Calculated properties

[r2SCAN+rVV10] non-crystalline GeSe, reaction Ge-Ge + CH3OH → Ge-OCH3 + H-Ge of one molecule with one Ge-Ge bond, at one 2.6 Å bond picked as typical, with the attacked Ge bonded to 3 Se and 1 Ge, and the leaving Ge to 2 Se and 1 Ge at angles of 94° and 103° to the bond, in the product (remark: a learned potential made the glass; the attacked bond doesn't fully break): atoms-in-molecules (AIM) charge on the Ge undergoing attack = 1.14 e, Bader charge on the leaving Ge atom = 0.80 e, net Bader charge on the reacting molecule's O = -1.20 e, AIM charge on the hydrogen atom being transferred = -0.28 e